First-principles data

## O vacancy in the vicinity of the a-SiO2/a-Hf0.5Zr0.5O2 interface, z = 3.1 Å into a-SiO2 (z = 0 at interface 1), bonding neighbors: 2 Si
HISS results
remark: one site in one model; a metastable level in HSE06; a nearby site is lower; a lower state of another sort isn't counted; not converged with the cell's size; the same calculation in HSE06 missed its lab check
transition level above valence band of amorphous Hf0.5Zr0.5O2 (+2/+1): 4.14 eV